Calculated properties

## monoclinic Ca3MoO6 (100) surface in P21/c
r2SCAN+rVV10 results
specific surface energy: 1.21 J/m^2

## Sc6Cu2O in P21/c, (101) surface
r2SCAN results
specific surface energy: 1.64 J/m^2

## orthorhombic Na3Ca2TaO6 (010) surface in Fddd
r2SCAN results
specific surface energy: 0.80 J/m^2

## orthorhombic CoNi (111) surface in Pmma
r2SCAN results
specific surface energy: 2.52 J/m^2

## rhombohedral CaLu2Co9 (0001) surface in R-3m
r2SCAN results
specific surface energy: 1.88 J/m^2

## cubic Pd3S4 (310) surface in Fd-3m
RPBE results
specific surface energy: 0.41 J/m^2

## monoclinic La2IrO6 (011) surface in P21/c
r2SCAN results
specific surface energy: 0.71 J/m^2

## trigonal TeSe (10-11) surface in P3121
r2SCAN+rVV10 results
specific surface energy: 0.26 J/m^2

## orthorhombic HoCoSi (102) surface in Pnma, no spin
r2SCAN results
specific surface energy: 1.60 J/m^2

## hexagonal Ba4H6O (0001) surface in P63mc
r2SCAN results
specific surface energy: 0.40 J/m^2

## cubic MgAu7 (331) surface in Fm-3m
r2SCAN+rVV10 results
specific surface energy: 1.32 J/m^2

## hexagonal close-packed Tm (20-21) surface
r2SCAN results
specific surface energy: 1.15 J/m^2

## paracostibite CoSbS (010) surface, no spin
r2SCAN+rVV10 results
specific surface energy: 1.14 J/m^2

## NbMoN2 in Pmmn, (111) surface
r2SCAN results
specific surface energy: 1.63 J/m^2

## monoclinic LiSiF5 (31-2) surface in C2/c
r2SCAN+rVV10 results
specific surface energy: 0.36 J/m^2

## orthorhombic Nb3N (101) surface in Pnma
LDA results
specific surface energy: 2.76 J/m^2

## tetragonal Ti2Si (001) surface in I4/mcm
LDA results
specific surface energy: 2.60 J/m^2

## trigonal CaSnTeO6 (11-22) surface in P312
r2SCAN+rVV10 results
specific surface energy: 1.31 J/m^2

## cubic Li2AuGe (111) surface in F-43m
r2SCAN+rVV10 results
specific surface energy: 0.76 J/m^2

## CdInAlO4 in Cmcm, (111) surface
r2SCAN results
remark: perhaps lowered by a distortion
specific surface energy: 1.22 J/m^2

## hexagonal ZnMoN2 (10-10) surface in P63mc
r2SCAN results
specific surface energy: 2.60 J/m^2

## monoclinic Ge2AsS2 (40-1) surface in C2/m
r2SCAN+D4 results
remark: perhaps lowered by a distortion
specific surface energy: 0.18 J/m^2

## orthorhombic ZrCoNi (213) surface in Imma
r2SCAN results
specific surface energy: 2.20 J/m^2

## monoclinic Ba6Si2O (102) surface in P21/c
r2SCAN results
specific surface energy: 0.42 J/m^2